Q: What does hybrid DFT (HSE06) give for the LaEr3S6 (100) surface in P21/m, No. 11 (outermost layer S, subsurface Er and S, from the bulk band edges) (remark: 4f levels left out)?
A: The ionization energy is 5.7 eV.

Task: estimate the DFT (r2SCAN) result for the Sr2CuGaO3S (001) surface in P4/nmm, No. 129 (outermost layer O, subsurface Sr, from the bulk band edges).
Answer: ionization energy 2.8 eV